Relaxed structures from a DFT study of interstitial B at the Si core of the basal 90° Shockley partial in SiC (P63mc)

They can include metastable forms and reference structures, such as a clean host or a free molecule. Learned potentials proposed many of the starting structures, and made any amorphous part.

The defect in the dipole's cell (BC448Si448, charge -1), relaxed in r2SCAN:
897
Lattice="19.5527 -20.1928 -1.5565 17.7566 20.1928 1.5522 0 0 12.3107" pbc="T T T"
Si 8.978 -2.386 -0.185
C 8.894 -5.502 -0.063
C 17.576 -17.969 -0.005
Si 19.365 -17.343 -0.003
C 19.451 -15.449 -0.006
Si 15.932 -14.801 -0.005
Si 21.239 -14.822 -0.009
C 15.968 -12.908 -0.007
C 21.282 -12.919 -0.012
Si 14.203 -12.279 -0.009
Si 19.511 -12.287 -0.011
Si 24.853 -12.308 -0.02
C 14.205 -10.404 -0.012
C 19.524 -10.394 -0.012
C 24.868 -10.398 -0.015
Si 12.43 -9.793 -0.014
Si 17.745 -9.765 -0.011
Si 28.436 -9.767 -0.016
Si 23.089 -9.748 -0.014
C 12.416 -7.917 -0.019
C 17.727 -7.872 -0.012
C 23.087 -7.837 -0.013
C 28.452 -7.846 -0.009
Si 8.887 -7.352 -0.036
Si 14.176 -7.284 -0.013
Si 19.499 -7.235 -0.012
Si 24.873 -7.185 -0.014
Si 30.251 -7.235 -0.006
C 14.136 -5.407 -0.01
C 19.447 -5.346 -0.012
C 24.855 -5.272 -0.014
C 30.294 -5.343 0.003
Si 10.649 -4.888 -0.02
Si 5.413 -4.81 -0.021
Si 15.881 -4.748 -0.009
Si 21.216 -4.695 -0.016
Si 32.103 -4.714 -0.001
Si 26.654 -4.593 0.012
C 10.656 -3.057 -0.01
C 5.495 -2.924 -0.018
C 15.777 -2.857 -0.003
C 21.095 -2.801 -0.021
C 32.21 -2.815 0.006
Si 13.992 -2.255 0.001
Si 3.794 -2.237 0.013
Si 19.273 -2.192 -0.011
Si 30.423 -2.161 -0.015
Si 24.7 -2.069 -0.03
C 13.782 -0.368 0.025
C 19.041 -0.308 -0.005
C 30.715 -0.265 0
C 36.013 -0.308 0.005
C 26.629 -2.647 0.055
C 4.057 -0.344 0.075
Si 5.932 0.244 0.124
Si 11.989 0.227 0.069
Si 27.311 0.54 0.412
Si 9.405 0.203 1.201
C 8.075 -3.026 1.363
Si 25.116 0.534 1.358
C 8.964 2.093 1.413
C 20.23 -17.98 1.54
Si 22.036 -17.361 1.54
C 22.116 -15.465 1.532
C 16.803 -15.434 1.533
Si 18.58 -14.809 1.531
Si 23.917 -14.849 1.523
C 13.323 -12.885 1.532
C 18.622 -12.912 1.529
C 23.952 -12.938 1.521
Si 16.855 -12.283 1.529
Si 22.178 -12.292 1.526
C 11.55 -10.41 1.527
C 16.862 -10.398 1.527
C 22.194 -10.391 1.525
C 27.541 -10.413 1.522
Si 9.774 -9.805 1.522
Si 15.086 -9.778 1.528
Si 20.413 -9.757 1.527
Si 25.764 -9.751 1.523
C 9.768 -7.94 1.51
C 15.068 -7.894 1.525
C 20.4 -7.857 1.527
C 25.77 -7.829 1.526
Si 11.534 -7.326 1.525
Si 16.83 -7.256 1.527
Si 22.179 -7.215 1.525
Si 27.558 -7.185 1.528
C 6.261 -5.453 1.516
C 11.514 -5.464 1.528
C 16.78 -5.371 1.529
C 22.135 -5.319 1.524
C 27.571 -5.267 1.539
Si 8.034 -4.875 1.457
Si 13.247 -4.788 1.528
Si 18.536 -4.723 1.527
Si 23.915 -4.655 1.518
Si 29.401 -4.668 1.533
C 2.895 -2.87 1.544
C 13.171 -2.898 1.539
C 18.417 -2.831 1.528
C 23.806 -2.758 1.507
C 29.479 -2.771 1.541
Si 6.376 -2.357 1.527
Si 11.399 -2.312 1.525
Si 16.615 -2.216 1.538
Si 21.958 -2.164 1.518
Si 33.14 -2.186 1.544
C 21.677 -0.284 1.524
C 33.386 -0.292 1.533
Si 19.884 0.332 1.536
Si 35.171 0.33 1.542
C 14.375 2.176 1.548
C 19.709 2.226 1.538
C 24.903 2.388 1.534
Si 5.178 2.797 1.546
Si 10.748 2.755 1.514
Si 16.146 2.821 1.542
Si 21.452 2.876 1.536
C 5.245 4.697 1.536
C 10.684 4.656 1.53
C 16.061 4.712 1.54
C 21.383 4.762 1.543
Si 7.053 5.307 1.508
Si 12.466 5.312 1.537
Si 17.831 5.357 1.539
C 7.076 7.227 1.526
C 12.443 7.22 1.539
C 17.794 7.252 1.541
C 23.111 7.298 1.548
C 28.422 7.323 1.545
Si 10.654 7.848 1.537
Si 16.011 7.868 1.541
Si 21.336 7.896 1.543
Si 26.647 7.918 1.547
C 10.661 9.762 1.542
C 16.008 9.761 1.543
C 21.327 9.773 1.541
C 26.644 9.78 1.537
Si 14.231 10.395 1.544
Si 19.557 10.4 1.543
Si 24.868 10.388 1.539
C 14.258 12.299 1.549
C 19.575 12.29 1.545
C 24.869 12.255 1.535
Si 16.044 12.925 1.548
Si 21.35 12.902 1.542
C 21.394 14.783 1.544
Si 27.689 -2.073 1.602
C 11.154 -0.423 1.59
C 1.348 -0.317 1.558
C 16.385 -0.331 1.555
Si 3.152 0.303 1.572
Si 14.566 0.283 1.58
Si 29.948 0.372 1.57
C 3.351 2.195 1.555
C 30.074 2.279 1.568
Si 31.847 2.883 1.554
Si 26.645 3.004 1.601
C 31.915 4.774 1.55
C 26.652 4.861 1.578
Si 23.134 5.421 1.551
Si 28.417 5.456 1.552
C 16.105 14.818 1.553
Si 17.898 15.448 1.553
C 18.015 17.344 1.56
Si 16.265 17.989 1.561
C 6.746 -0.521 1.76
C 28.188 -0.235 1.853
C 8.278 -0.527 2.473
Si 8.812 -2.357 2.906
Si 8.886 -7.338 3.045
C 8.883 -5.478 3.02
Si 10.623 -4.832 3.049
Si 24.695 -2.107 3.028
C 24.411 -0.224 2.973
Si 22.554 0.367 3.031
Si 7.938 2.718 2.972
C 7.951 4.64 3.026
C 17.574 -17.966 3.076
Si 19.363 -17.342 3.076
C 19.449 -15.448 3.072
Si 15.945 -14.784 3.073
Si 21.237 -14.821 3.069
C 15.976 -12.898 3.07
C 21.281 -12.919 3.065
Si 14.206 -12.28 3.071
Si 19.51 -12.286 3.068
Si 24.854 -12.309 3.058
C 14.208 -10.406 3.068
C 19.523 -10.394 3.067
C 24.869 -10.398 3.062
Si 12.433 -9.796 3.065
Si 17.744 -9.766 3.067
Si 23.088 -9.751 3.064
Si 28.435 -9.762 3.062
C 12.422 -7.927 3.059
C 17.726 -7.873 3.067
C 23.083 -7.84 3.065
C 28.449 -7.835 3.07
Si 14.178 -7.285 3.063
Si 19.497 -7.238 3.066
Si 24.867 -7.191 3.063
Si 30.244 -7.213 3.076
C 14.139 -5.408 3.063
C 19.445 -5.348 3.066
C 24.843 -5.281 3.061
C 30.277 -5.298 3.088
Si 5.413 -4.816 3.066
Si 15.881 -4.747 3.068
Si 21.213 -4.7 3.063
Si 32.1 -4.704 3.079
Si 26.635 -4.614 3.066
C 5.501 -2.938 3.074
C 10.579 -2.937 3.055
C 15.774 -2.854 3.074
C 21.092 -2.809 3.059
C 32.199 -2.81 3.09
C 26.584 -2.686 3.067
Si 3.789 -2.246 3.084
Si 13.983 -2.249 3.083
Si 19.272 -2.196 3.067
Si 30.425 -2.114 3.083
C 13.694 -0.368 3.137
C 3.973 -0.348 3.115
C 19.038 -0.313 3.067
C 36.015 -0.305 3.091
C 30.838 -0.25 3.067
Si 5.766 0.241 3.149
Si 0.508 0.32 3.103
Si 17.241 0.311 3.082
Si 32.576 0.354 3.079
C 6.065 2.131 3.069
C 11.657 2.117 3.085
C 17.06 2.205 3.078
C 22.342 2.256 3.071
C 32.709 2.252 3.089
Si 13.447 2.78 3.087
Si 18.814 2.846 3.074
Si 24.062 2.932 3.085
Si 34.481 2.867 3.086
Si 29.271 2.994 3.101
C 13.372 4.678 3.078
C 18.731 4.734 3.077
C 24.019 4.809 3.093
C 29.294 4.85 3.088
Si 9.755 5.276 3.064
Si 15.152 5.333 3.079
Si 20.49 5.381 3.078
Si 31.064 5.432 3.088
Si 25.771 5.457 3.104
C 9.756 7.203 3.074
C 15.12 7.235 3.08
C 20.456 7.27 3.08
C 25.762 7.323 3.09
Si 7.977 7.861 3.069
Si 13.332 7.854 3.08
Si 18.679 7.881 3.079
Si 23.988 7.914 3.084
Si 29.308 7.918 3.084
C 13.336 9.757 3.083
C 18.672 9.768 3.081
C 23.983 9.78 3.079
Si 11.558 10.406 3.085
Si 16.899 10.398 3.082
Si 22.211 10.397 3.08
C 11.582 12.32 3.094
C 16.924 12.295 3.086
C 22.219 12.276 3.08
Si 13.375 12.939 3.09
Si 18.703 12.919 3.085
Si 23.993 12.872 3.073
C 13.431 14.835 3.096
C 18.76 14.808 3.089
Si 20.544 15.429 3.086
Si 15.234 15.46 3.094
C 15.35 17.357 3.101
Si 18.918 17.979 3.1
Si 11.818 0.217 3.185
C 27.519 2.384 3.153
Si 27.884 0.574 3.494
Si 8.339 0.213 4.294
C 8.061 -3.006 4.496
Si 29.981 0.538 4.519
C 8.792 2.08 4.503
C 20.225 -17.978 4.616
Si 22.032 -17.359 4.616
C 22.115 -15.463 4.607
C 16.8 -15.437 4.613
Si 18.579 -14.811 4.612
Si 23.915 -14.848 4.598
C 13.319 -12.892 4.61
C 18.622 -12.913 4.608
C 23.952 -12.937 4.597
Si 16.855 -12.283 4.61
Si 22.177 -12.292 4.603
C 11.55 -10.41 4.604
C 16.861 -10.398 4.608
C 22.193 -10.392 4.604
C 27.54 -10.413 4.597
Si 9.774 -9.806 4.598
Si 15.086 -9.777 4.607
Si 20.412 -9.758 4.606
Si 25.763 -9.751 4.601
C 9.769 -7.943 4.584
C 15.067 -7.892 4.604
C 20.399 -7.857 4.605
C 25.767 -7.828 4.604
Si 11.533 -7.323 4.589
Si 16.83 -7.256 4.606
Si 22.178 -7.216 4.604
Si 27.553 -7.179 4.608
C 6.261 -5.459 4.598
C 11.512 -5.459 4.582
C 16.779 -5.371 4.607
C 22.136 -5.319 4.603
C 27.547 -5.247 4.618
Si 8.025 -4.867 4.556
Si 13.254 -4.799 4.602
Si 18.536 -4.724 4.606
Si 23.917 -4.658 4.6
Si 29.351 -4.608 4.611
C 2.898 -2.864 4.625
C 13.185 -2.919 4.611
C 18.417 -2.832 4.606
C 23.819 -2.754 4.59
C 29.35 -2.632 4.614
Si 11.418 -2.365 4.625
Si 6.38 -2.298 4.61
Si 16.616 -2.217 4.612
Si 21.96 -2.165 4.594
Si 33.141 -2.181 4.619
C 16.396 -0.332 4.617
C 21.691 -0.285 4.567
C 33.379 -0.288 4.631
Si 14.59 0.285 4.636
Si 19.887 0.332 4.593
Si 35.166 0.333 4.632
Si 25.097 0.397 4.579
C 3.364 2.19 4.639
C 14.39 2.178 4.62
C 19.709 2.225 4.609
C 24.942 2.299 4.622
C 30.14 2.394 4.635
Si 10.679 2.682 4.598
Si 5.198 2.783 4.63
Si 16.152 2.824 4.616
Si 21.451 2.871 4.607
Si 31.889 2.933 4.63
C 10.651 4.616 4.609
C 5.252 4.687 4.617
C 16.064 4.713 4.616
C 21.381 4.759 4.614
C 26.649 4.849 4.645
C 31.938 4.808 4.626
Si 7.06 5.294 4.588
Si 12.448 5.292 4.614
Si 17.832 5.359 4.615
Si 23.129 5.425 4.618
Si 28.417 5.448 4.634
C 7.078 7.22 4.604
C 12.434 7.21 4.617
C 17.795 7.253 4.618
C 23.108 7.301 4.619
C 28.421 7.319 4.626
Si 10.65 7.849 4.614
Si 16.011 7.869 4.618
Si 21.334 7.897 4.618
Si 26.647 7.921 4.624
C 10.659 9.763 4.619
C 16.009 9.762 4.621
C 21.326 9.774 4.618
C 26.644 9.781 4.615
Si 14.233 10.398 4.622
Si 19.557 10.4 4.62
Si 24.869 10.392 4.616
C 14.261 12.302 4.626
C 19.574 12.289 4.623
C 24.87 12.261 4.612
Si 16.047 12.926 4.626
Si 21.349 12.902 4.621
C 16.108 14.819 4.631
C 21.393 14.782 4.623
Si 17.9 15.45 4.63
C 18.017 17.347 4.639
Si 16.266 17.991 4.64
Si 27.381 -2.064 4.664
C 6.595 -0.402 4.69
C 1.362 -0.316 4.652
Si 3.179 0.299 4.673
Si 26.653 2.988 4.664
C 11.024 -0.536 4.834
C 26.86 -0.232 4.792
C 9.483 -0.556 5.512
Si 8.978 -2.387 5.97
Si 21.238 -14.823 6.148
C 15.967 -12.909 6.147
C 21.282 -12.92 6.144
Si 14.202 -12.281 6.148
Si 19.51 -12.288 6.147
Si 24.852 -12.308 6.135
C 14.205 -10.405 6.145
C 19.523 -10.395 6.145
C 24.867 -10.398 6.14
Si 12.43 -9.793 6.143
Si 17.745 -9.766 6.146
Si 23.087 -9.751 6.143
Si 28.436 -9.766 6.137
C 12.416 -7.918 6.137
C 17.727 -7.872 6.145
C 23.082 -7.841 6.143
C 28.451 -7.841 6.141
Si 8.887 -7.352 6.12
Si 14.176 -7.284 6.143
Si 19.498 -7.237 6.145
Si 24.866 -7.192 6.144
Si 30.244 -7.215 6.136
C 8.894 -5.503 6.092
C 14.136 -5.407 6.145
C 19.446 -5.347 6.145
C 24.839 -5.282 6.148
C 30.276 -5.3 6.133
Si 10.649 -4.888 6.136
Si 5.413 -4.81 6.135
Si 15.881 -4.749 6.147
Si 21.215 -4.698 6.143
Si 32.094 -4.699 6.146
C 10.656 -3.057 6.145
C 5.495 -2.924 6.138
C 21.095 -2.804 6.138
C 32.181 -2.795 6.145
Si 19.273 -2.194 6.144
Si 30.393 -2.116 6.14
C 19.037 -0.31 6.137
C 24.229 -0.244 6.097
C 30.677 -0.225 6.114
Si 22.477 0.36 6.121
Si 32.505 0.361 6.145
C 11.684 2.118 6.14
C 22.327 2.258 6.142
Si 7.949 2.722 6.091
Si 18.812 2.845 6.15
Si 24.045 2.948 6.142
C 7.954 4.643 6.125
C 24.013 4.82 6.149
Si 9.756 5.279 6.143
Si 7.977 7.862 6.145
C 17.568 -17.97 6.156
Si 19.36 -17.345 6.156
C 19.448 -15.451 6.151
Si 15.93 -14.802 6.151
Si 26.632 -4.622 6.179
C 15.778 -2.857 6.152
C 26.574 -2.693 6.234
Si 13.992 -2.255 6.156
Si 3.795 -2.237 6.169
Si 24.65 -2.105 6.167
C 13.781 -0.368 6.179
C 4.057 -0.344 6.232
C 36.008 -0.305 6.171
Si 11.989 0.227 6.224
Si 0.496 0.322 6.18
Si 17.231 0.311 6.156
C 6.096 2.14 6.186
C 17.056 2.204 6.156
C 32.697 2.251 6.168
C 27.491 2.369 6.213
Si 13.46 2.792 6.15
Si 29.256 2.944 6.181
Si 34.475 2.864 6.169
C 13.377 4.685 6.153
C 18.73 4.733 6.153
C 29.284 4.82 6.174
Si 15.155 5.337 6.154
Si 20.49 5.381 6.152
Si 31.056 5.42 6.166
Si 25.767 5.462 6.171
C 9.756 7.204 6.151
C 15.121 7.237 6.156
C 20.457 7.27 6.156
C 25.761 7.326 6.163
Si 13.332 7.854 6.155
Si 18.679 7.881 6.157
Si 23.987 7.915 6.157
Si 29.307 7.918 6.163
C 13.336 9.758 6.158
C 18.672 9.768 6.159
C 23.982 9.781 6.154
Si 11.558 10.407 6.158
Si 16.899 10.398 6.16
Si 22.21 10.397 6.157
C 11.583 12.322 6.162
C 16.925 12.295 6.164
C 22.219 12.276 6.158
Si 13.377 12.941 6.165
Si 18.704 12.92 6.163
Si 23.994 12.869 6.153
C 13.431 14.838 6.17
C 18.761 14.809 6.167
Si 20.545 15.432 6.166
Si 15.235 15.461 6.17
C 15.349 17.358 6.176
Si 18.92 17.98 6.181
Si 5.933 0.244 6.28
Si 27.145 0.547 6.476
Si 9.405 0.203 7.357
C 8.076 -3.027 7.518
Si 8.034 -4.876 7.613
Si 25.035 0.56 7.586
C 8.964 2.093 7.568
C 20.227 -17.981 7.696
Si 22.035 -17.362 7.696
C 22.115 -15.466 7.688
C 16.794 -15.441 7.69
Si 23.916 -14.85 7.678
Si 18.574 -14.813 7.688
C 13.321 -12.892 7.688
C 18.619 -12.915 7.685
C 23.952 -12.939 7.677
Si 16.852 -12.287 7.686
Si 22.178 -12.293 7.682
C 11.55 -10.412 7.683
C 16.861 -10.401 7.684
C 22.194 -10.392 7.682
C 27.542 -10.414 7.675
Si 9.774 -9.807 7.679
Si 15.086 -9.779 7.684
Si 20.413 -9.758 7.684
Si 25.764 -9.753 7.679
C 9.768 -7.941 7.666
C 15.068 -7.895 7.681
C 20.4 -7.857 7.684
C 25.77 -7.833 7.681
Si 11.534 -7.326 7.681
Si 16.83 -7.256 7.684
Si 22.179 -7.214 7.683
Si 27.56 -7.195 7.685
C 6.261 -5.453 7.672
C 11.514 -5.464 7.684
C 16.78 -5.37 7.685
C 22.134 -5.319 7.683
C 27.575 -5.286 7.69
Si 13.247 -4.788 7.683
Si 18.536 -4.722 7.684
Si 23.915 -4.653 7.691
Si 29.401 -4.676 7.69
C 2.895 -2.87 7.7
C 13.171 -2.898 7.694
C 18.418 -2.829 7.684
C 23.803 -2.758 7.702
C 29.477 -2.777 7.694
Si 6.377 -2.357 7.683
Si 11.399 -2.312 7.68
Si 16.615 -2.216 7.693
Si 21.954 -2.16 7.684
Si 33.126 -2.184 7.692
Si 27.68 -2.117 7.742
C 11.155 -0.423 7.746
C 1.347 -0.317 7.715
C 16.386 -0.331 7.708
C 21.644 -0.284 7.657
C 33.336 -0.288 7.696
Si 3.152 0.303 7.728
Si 14.567 0.283 7.735
Si 19.867 0.333 7.677
Si 35.145 0.331 7.703
Si 29.93 0.382 7.703
C 3.35 2.195 7.711
C 14.375 2.176 7.702
C 19.702 2.227 7.686
C 30.073 2.277 7.718
C 24.881 2.419 7.698
Si 5.178 2.797 7.702
Si 10.749 2.755 7.669
Si 16.146 2.821 7.696
Si 21.444 2.879 7.682
Si 31.845 2.883 7.71
Si 26.627 3.034 7.724
C 5.245 4.697 7.692
C 10.684 4.656 7.685
C 16.061 4.712 7.694
C 21.38 4.764 7.69
C 31.913 4.772 7.705
C 26.647 4.877 7.716
Si 7.053 5.307 7.664
Si 12.466 5.312 7.693
Si 17.831 5.357 7.693
Si 23.131 5.425 7.693
Si 28.418 5.455 7.709
C 7.076 7.228 7.681
C 12.442 7.22 7.694
C 17.795 7.252 7.695
C 23.109 7.301 7.694
C 28.423 7.322 7.702
Si 10.653 7.848 7.691
Si 16.011 7.868 7.696
Si 21.335 7.897 7.695
Si 26.647 7.919 7.703
C 10.66 9.761 7.694
C 16.009 9.761 7.698
C 21.327 9.774 7.696
C 26.644 9.781 7.693
Si 14.232 10.396 7.698
Si 19.557 10.4 7.698
Si 24.868 10.388 7.694
C 14.26 12.3 7.701
C 19.575 12.29 7.701
C 24.869 12.255 7.69
Si 16.046 12.926 7.703
Si 21.35 12.902 7.698
C 16.107 14.82 7.707
C 21.395 14.784 7.7
Si 17.899 15.449 7.707
C 18.014 17.346 7.715
Si 16.263 17.991 7.716
C 28.181 -0.254 7.762
C 6.747 -0.522 7.916
C 8.279 -0.527 8.629
Si 8.812 -2.357 9.061
C 24.255 -0.194 9.128
Si 7.938 2.718 9.127
C 17.565 -17.971 9.231
Si 19.357 -17.345 9.231
C 19.446 -15.451 9.227
Si 15.931 -14.8 9.229
Si 21.235 -14.822 9.224
C 15.969 -12.909 9.226
C 21.28 -12.92 9.221
Si 14.203 -12.284 9.227
Si 19.509 -12.288 9.223
Si 24.854 -12.31 9.213
C 14.207 -10.408 9.223
C 19.523 -10.394 9.223
C 24.87 -10.399 9.218
Si 12.433 -9.797 9.22
Si 17.744 -9.767 9.223
Si 28.436 -9.768 9.217
Si 23.09 -9.75 9.22
C 12.422 -7.928 9.215
C 17.726 -7.873 9.222
C 23.087 -7.838 9.221
C 28.452 -7.847 9.224
Si 8.886 -7.339 9.2
Si 14.178 -7.285 9.218
Si 19.498 -7.236 9.222
Si 24.873 -7.188 9.221
Si 30.25 -7.237 9.22
C 8.883 -5.479 9.175
C 14.139 -5.407 9.218
C 19.445 -5.346 9.223
C 24.858 -5.279 9.221
C 30.294 -5.346 9.22
Si 5.413 -4.816 9.221
Si 10.623 -4.832 9.204
Si 15.881 -4.746 9.224
Si 21.214 -4.696 9.221
Si 32.102 -4.716 9.229
Si 26.664 -4.619 9.226
C 5.5 -2.938 9.229
C 10.579 -2.937 9.21
C 15.774 -2.853 9.229
C 21.089 -2.804 9.221
C 32.21 -2.818 9.233
C 26.655 -2.698 9.233
Si 3.789 -2.247 9.239
Si 13.983 -2.249 9.238
Si 19.271 -2.192 9.224
Si 24.738 -2.051 9.227
C 19.033 -0.309 9.221
C 36.003 -0.306 9.243
Si 17.239 0.312 9.236
Si 22.477 0.376 9.177
Si 27.492 0.585 9.244
C 6.066 2.131 9.224
C 11.658 2.117 9.24
C 17.058 2.206 9.233
C 32.683 2.239 9.249
C 22.31 2.27 9.221
Si 13.448 2.78 9.242
Si 18.812 2.847 9.228
Si 34.464 2.859 9.246
Si 24.02 2.975 9.237
C 7.951 4.64 9.181
C 13.373 4.678 9.233
C 18.732 4.735 9.231
C 24.005 4.839 9.239
C 29.289 4.831 9.245
Si 9.756 5.276 9.219
Si 15.153 5.333 9.235
Si 20.491 5.382 9.231
Si 31.056 5.421 9.245
C 9.756 7.202 9.229
C 15.121 7.235 9.235
C 20.458 7.271 9.234
C 25.763 7.322 9.245
Si 7.977 7.861 9.223
Si 13.333 7.854 9.235
Si 18.68 7.881 9.234
Si 23.988 7.912 9.237
Si 29.307 7.914 9.241
C 13.336 9.757 9.237
C 18.672 9.768 9.236
C 23.982 9.778 9.233
Si 11.558 10.405 9.232
Si 16.899 10.398 9.237
Si 22.211 10.396 9.235
C 11.581 12.319 9.231
C 16.923 12.295 9.241
C 22.219 12.276 9.236
Si 13.374 12.94 9.238
Si 18.703 12.919 9.241
Si 23.993 12.871 9.229
C 13.428 14.838 9.239
C 18.76 14.808 9.244
Si 20.544 15.429 9.242
Si 15.231 15.462 9.244
C 15.341 17.361 9.248
Si 30.429 -2.165 9.254
C 13.697 -0.368 9.292
C 3.974 -0.349 9.27
C 30.719 -0.265 9.257
Si 5.766 0.241 9.304
Si 11.819 0.218 9.341
Si 0.502 0.319 9.257
Si 32.505 0.343 9.251
C 27.492 2.416 9.253
Si 29.256 2.966 9.253
Si 25.768 5.455 9.259
Si 18.917 17.979 9.255
Si 8.34 0.213 10.449
C 26.543 -0.173 10.499
C 9.769 -7.944 10.739
Si 11.532 -7.324 10.744
C 11.512 -5.459 10.737
Si 8.025 -4.867 10.711
C 8.061 -3.006 10.651
C 23.833 -2.743 10.746
C 21.661 -0.277 10.734
Si 24.956 0.505 10.708
C 8.793 2.08 10.658
Si 7.06 5.293 10.743
C 20.226 -17.979 10.768
Si 22.032 -17.359 10.77
C 22.115 -15.464 10.761
C 16.796 -15.441 10.768
Si 18.576 -14.813 10.766
Si 23.915 -14.848 10.753
C 13.319 -12.895 10.766
C 18.62 -12.915 10.763
C 23.952 -12.937 10.752
Si 16.852 -12.287 10.764
Si 22.178 -12.292 10.758
C 11.55 -10.412 10.759
C 16.861 -10.4 10.762
C 22.195 -10.391 10.759
C 27.541 -10.416 10.754
Si 9.774 -9.808 10.753
Si 15.086 -9.777 10.761
Si 20.414 -9.756 10.76
Si 25.764 -9.752 10.756
C 15.067 -7.892 10.759
C 20.402 -7.854 10.76
C 25.771 -7.832 10.76
Si 16.83 -7.255 10.761
Si 22.183 -7.21 10.759
Si 27.558 -7.186 10.766
C 6.261 -5.46 10.753
C 16.779 -5.37 10.762
C 22.143 -5.312 10.758
C 27.572 -5.266 10.776
Si 13.253 -4.799 10.757
Si 18.535 -4.722 10.761
Si 29.413 -4.69 10.767
Si 23.93 -4.645 10.754
C 2.897 -2.864 10.779
C 13.185 -2.919 10.766
C 18.416 -2.83 10.763
C 29.493 -2.827 10.772
Si 11.419 -2.365 10.78
Si 6.38 -2.298 10.765
Si 16.616 -2.216 10.768
Si 21.967 -2.153 10.75
Si 33.14 -2.192 10.776
Si 27.627 -2.108 10.812
C 6.595 -0.402 10.845
C 1.362 -0.318 10.803
C 16.399 -0.331 10.775
C 33.359 -0.297 10.78
Si 3.179 0.298 10.827
Si 14.592 0.285 10.793
Si 19.873 0.334 10.756
Si 35.152 0.328 10.782
Si 29.856 0.437 10.791
C 3.364 2.189 10.794
C 14.391 2.178 10.776
C 19.7 2.228 10.768
C 30.075 2.316 10.794
C 24.866 2.379 10.77
Si 10.68 2.682 10.753
Si 5.198 2.783 10.785
Si 16.154 2.824 10.773
Si 21.44 2.879 10.766
Si 31.842 2.893 10.788
Si 26.623 2.95 10.824
C 10.651 4.616 10.764
C 5.252 4.687 10.772
C 16.066 4.713 10.772
C 21.38 4.765 10.772
C 26.647 4.829 10.797
C 31.917 4.779 10.784
Si 12.449 5.292 10.77
Si 17.834 5.358 10.772
Si 23.128 5.432 10.779
Si 28.412 5.436 10.79
C 7.079 7.219 10.759
C 12.435 7.209 10.772
C 17.797 7.253 10.773
C 23.107 7.305 10.777
C 28.421 7.311 10.78
Si 10.652 7.848 10.768
Si 16.012 7.868 10.773
Si 21.334 7.898 10.775
Si 26.648 7.916 10.781
C 10.661 9.762 10.772
C 16.009 9.762 10.775
C 21.326 9.774 10.774
C 26.644 9.778 10.771
Si 14.232 10.397 10.775
Si 19.556 10.4 10.776
Si 24.869 10.388 10.771
C 14.258 12.302 10.778
C 19.574 12.289 10.778
C 24.87 12.259 10.767
Si 16.044 12.927 10.779
Si 21.349 12.901 10.776
C 16.104 14.82 10.783
C 21.393 14.781 10.778
Si 17.898 15.45 10.784
C 18.012 17.348 10.792
Si 16.26 17.99 10.792
C 11.024 -0.536 10.99
B 28.029 -0.229 11.072
C 9.483 -0.556 11.667
C 24.209 -0.221 12.246
Si 7.949 2.722 12.246
Si 0.498 0.321 12.329
Si 17.233 0.312 12.319
Si 32.513 0.343 12.316
Si 22.468 0.37 12.283
C 6.096 2.141 12.341
C 11.684 2.118 12.296
C 17.057 2.205 12.315
C 32.686 2.239 12.323
C 22.316 2.266 12.305
Si 13.46 2.792 12.306
Si 18.813 2.845 12.31
Si 29.236 2.939 12.342
Si 34.467 2.859 12.322
Si 24.031 2.969 12.308
C 7.954 4.643 12.281
C 13.378 4.684 12.309
C 18.731 4.734 12.312
C 24.009 4.833 12.32
C 29.283 4.817 12.33
Si 9.756 5.28 12.299
Si 15.156 5.336 12.309
Si 20.491 5.381 12.313
Si 25.773 5.445 12.333
Si 31.051 5.415 12.322
C 9.758 7.205 12.306
C 15.122 7.236 12.311
C 20.458 7.27 12.314
C 25.765 7.316 12.321
Si 7.977 7.86 12.301
Si 13.334 7.853 12.31
Si 18.679 7.881 12.313
Si 23.99 7.909 12.317
Si 29.307 7.915 12.316
C 13.338 9.755 12.313
C 18.672 9.768 12.314
C 23.983 9.777 12.312
Si 11.56 10.402 12.313
Si 16.899 10.398 12.315
Si 22.211 10.395 12.313
C 11.584 12.311 12.318
C 16.922 12.296 12.318
C 22.22 12.274 12.313
Si 13.375 12.936 12.32
Si 18.702 12.92 12.318
Si 23.994 12.868 12.308
C 13.432 14.832 12.324
C 18.759 14.809 12.322
Si 20.544 15.432 12.32
Si 15.234 15.459 12.325
C 15.35 17.356 12.331
Si 18.918 17.979 12.335
C 27.475 2.389 12.391
